First-principles data

According to r²SCAN+rVV10, one N2 molecule in WO3 in the amorphous state (closest guest–host pair N···O at 3.00 Å, in one cell's bottleneck centred 2.89 Å from the nearest atom of the glass without the guest) (remark: not checked against measurements; a learned potential made the glass; its cells are open ones, with large voids; what the saddle joins is unconfirmed; a lower path may be missing; the top is approximate, as no saddle converged) has a percolation barrier for permeation through the glass, measured from the free gas of -0.15 eV and a zero-point contribution to the permeation barrier of 0.02 eV.
At the r²SCAN ΔSCF on r²SCAN+rVV10 geometries level, an O atom (bonded to C, and to Ti of the surface; accepting an H bond from O) of intact adsorbed hexafluoroacetylacetone (enol) on clean (101) face of TiO2 in the anatase structure (0.86 nm⁻² coverage) (remark: its lab check passed, but had no case like this; at best metastable, as a reacted form is lower) shows an O 1s core-level binding energy (CLBE, from the surface's pre-adsorption vacuum level, aligned to one measured peak) of 536.91 eV, an O 1s chemical shift referenced to the substrate's own O 1s line of 1.33 eV, an O 1s initial-state shift vs. the substrate line of 0.33 eV and an O 1s XPS shift due to final-state effects, measured from the substrate's own peak of 1.00 eV.
According to binary-encounter-Bethe (BEB) theory on Hartree-Fock orbitals with an ωB97M-V threshold, gaseous GeI3 (name: triiodogermyl radical) (remark: this method missed its lab check) has a maximum of the total ionization cross section σ_ion(E) for electron collisions of 18.7 Å².
According to DD-r²SCAN, a vacancy–La defect pair (V(O)–La(Hf)) in baddeleyite-type HfO2 (ground-state configuration in each charge state) (remark: not checked against measurements) has a (0/1+) charge transition level above the VBM of 4.36 eV, a ∂(ε(+1/0) − E_VBM)/∂P of 4 meV/GPa and a d[E_C − ε(+1/0)]/dP of 4 meV/GPa.
At the r²SCAN level, a Mn–B defect pair (Mn(Ga)–B(Ga)) in GaN (C1 geometry, q = -1) shows a smallest bond length r(B–N) at the defect centre of 1.585 Å and a total magnetic moment (spin contribution) of 5 Bohr magnetons.
According to r²SCAN ΔSCF, an added O atom (bonded to 5 Ti at 2.07 to 2.31 Å; in the electrode's outer plane) at O on N's site (in the electrode's outer plane) in a stack of m-ZrO2(010) with TiN(001) top and bottom electrodes and 5.5 additional O atoms per nm² (remark: atoms' shifts narrowly missed their lab check; one small model of the interface; the shift's zero is unsure by a few tenths of an eV) has an O 1s core-level shift relative to the mean binding energy 3 to 5.5 Å from the metal in defect-free monoclinic ZrO2(010) of 0.01 eV.
At the transition-state theory with Eckart tunneling on ωB97M-V//ωB97X-D3(BJ) level, the gas-phase ligand exchange (hfac)Rh(CO)2 + HI → RhI(CO)2 + hfacH (Hhfac: hexafluoroacetylacetone (enol), hfac: hexafluoroacetylacetonate) (remark: this method missed its lab check on rates) shows a log10 of the bimolecular rate constant in cm³/(molecule·s) at 100 °C (high-pressure limit) of -21.6, a log10 of the bimolecular rate constant in cm³/(molecule·s) at 200 °C (high-pressure limit) of -19.7, a log10 of the bimolecular rate constant in cm³/(molecule·s) at 300 °C (high-pressure limit) of -18.5 and a log10 of the bimolecular rate constant in cm³/(molecule·s) at 400 °C (high-pressure limit) of -17.6.
According to DD-PBE0 on HSE06 geometries, a Mg–Mg defect pair (Mg(Ga)–Mg(Ga)) in monoclinic Ga2O3 (q = +1, S = 3/2, 6-fold and 6-fold coordinated Ga sites with mean O–Ga distances of 2.00 and 2.00 Å, approximate C1 symmetry) has a sum of Ga atomic spin populations of -0.05 electrons, a sum of Mg atomic spin populations of -0.01 electrons and a sum of O atomic spin populations of 3.06 electrons.
According to optB86b-vdW, a bilayer of GaSe-type GaInS2 (S-Ga-In-S from the bottom) on HfSe2 in AbC BccB stacking (anion positions in capital letters, lowest plane first, strained to remove the lattice mismatch) (remark: not checked against measurements) has a valence-band maximum (VBM) vs. vacuum above the slab of -5.983 eV and a conduction-band minimum (CBM) measured from the upper-surface vacuum level of -5.508 eV.
At the r²SCAN with half a core hole level, an O atom (neighbours Ga at 1.90 Å (which has 4 O), In at 2.10 Å (5 O), In at 2.21 Å (5 O)) in non-crystalline In-Ga oxide of metal composition In:Ga = 2:1 (non-defective cell, melt-quench realization 3, spectrum broadened by 1 eV, photon energies calibrated using the experimental ZnO peak) (remark: not checked against measurements; a learned potential made the glass) shows a peak absorption cross section at the oxygen K edge (1st peak out of 2) of 0.89 Mb and a X-ray absorption cross-section σ at the 2nd of 2 O K-edge peaks of 1.02 Mb.
At the PBEsol ΔSCF on r²SCAN geometries level, a vacancy–N defect pair (V(Ge)–N(Ge)) in Ge (at the measured lattice, charge -1, atom: N with 3 Ge at 1.95 to 1.96 Å, part of the defect) (remark: such values missed their lab check; the ground state's spin is unsure; one k-point can split like atoms by about 0.3 eV; less sure, as charge may have moved towards the hole) shows a N 1s XPS chemical shift vs. N on the Ge site (q = -1) of 0.24 eV.
According to PBE0-D3(BJ)//ωB97X-D3(BJ), the product complex of the gas-phase abstraction Co(tmeda)Cl2 + NH2 → Co(CH3N(CH3)CH2CHN(CH3)CH3)Cl2 + NH3 (triplet; tmeda: tetramethylethylenediamine) (remark: not checked against measurements; spin-contaminated) has an enthalpy relative to the separated reactants at 298 K of -126.8 kJ mol⁻¹.
According to LAK on r²SCAN geometries, an O atom (bonded to 1 In and 3 Zn; 2.91 Å from the defect) at an O vacancy (charge +2; the missing O was bonded to 3 In and 1 Zn; nearest metals In at 2.2 Å, Zn at 2.4 Å, In at 2.4 Å, In at 2.5 Å and Zn at 2.8 Å) in a-In–Ga–Zn–O with cation ratio In:Ga:Zn = 2:1:3 (remark: such values missed their lab check; a learned potential made the glass; the sign means little, as η is near 1) has a C_Q(¹⁷O) of -2.40 MHz.
According to transition-state theory on HSE06-D3(BJ)//r²SCAN+rVV10, the ligand transfer F* + BCl3 → Cl* + BFCl2, which hands Cl to a top Mg atom (originally bonded to 5 F; already with 1 Cl in place of as many F) on MgF2(110) facet (in-plane supercell area: 1.58 nm2) (remark: r2SCAN+rVV10 missed its lab check on barriers; a lower path may exist; the products lie above the transition state) has a log10 r (r in s⁻¹ per free site) from the gas phase at 1 Torr, 250 °C of 1.1, a log10 r (r in s⁻¹ per free site) from the gas phase at 1 Torr, 350 °C of 1.1, a log10 of the unimolecular rate constant in s⁻¹ at 150 °C, adsorbed state to transition state of 0.8, a log10 of the unimolecular rate constant in s⁻¹ at 250 °C, adsorbed state to transition state of 3.2 and a log10 of the unimolecular rate constant in s⁻¹ at 350 °C, adsorbed state to transition state of 4.8.
At the harmonic transition-state theory on rev-vdW-DF2 level, the reaction SiH3Cl* → SiH2Cl* + H* on Si-terminated CoSi2(111) precovered with 1.8 PF3 per nm² (periodic surface cell of 1.12 square nanometres) (remark: this method missed its lab check on clean surfaces' barriers; any barrier to entering the layer is left out; the saddle is mainly another motion than the bond's breaking; DFT didn't follow the whole path) shows a log10 of the reactive uptake coefficient at 300 °C, excluding site blocking by the layer of -4.1.
According to RPBE, an isolated platinum adatom on the (111) surface of silver subjected to 1.5% tensile biaxial strain (remark: not checked against measurements) has a minimum activation energy for surface diffusion by hopping of 0.050 eV.